Calculated properties

r2SCAN+rVV10 run on CsSb₅Te₈(401̄) (space group No. 12) finished: surface formation energy = 0.25 J m⁻²
DFT (r2SCAN) run on FeZrNbO6 (space group P42nm) finished: r²SCAN bandgap before the G₀W₀ correction = 1.86 eV
r2SCAN meta-GGA run on LiO₅Sc₄(001) (space group No. 87) finished: surface formation energy = 1.18 J m⁻²
HSE06 hybrid DFT run on In₂Te₆Zn₃ (space group No. 146) finished: theoretical Eg (direct) = 1.57 eV, theoretical fundamental gap including spin–orbit effects = 1.27 eV
r2SCAN meta-GGA run on Al₅HO₈ (space group No. 186) finished: theoretical energy gap = 5.93 eV
r2SCAN meta-GGA run on HfN (space group No. 194) finished: bulk elastic modulus = 273 GPa; vs measured: HfN (Fm-3m): bulk modulus 260 GPa
r2SCAN meta-GGA run on TmCu3Ni4O12 (space group Im-3) finished: formation energy per atom = -1.31 eV/atom
r2SCAN meta-GGA run on FeIr₃(111) (space group No. 221) finished: workfunction = 5.22 eV
r2SCAN meta-GGA run on Pr₃Rh₂Sn₂(111) (space group No. 57) finished: surface formation energy = 1.03 J m⁻²
r2SCAN meta-GGA run on NbAu8 (space group I4/mmm), (210) surface finished: workfunction = 4.72 eV
r2SCAN meta-GGA run on C₅Ta₂Ti₄ (space group No. 12) finished: mass density = 8.09 g/cm3, energy relative to competing phases = -25 meV per atom, cohesion energy = 7.57 eV/atom, D(EF) = 0.32 per eV per atom
r2SCAN+rVV10 run on CoF₆Na₃ (space group No. 14) finished: average volume per atom = 11.3 Å3/atom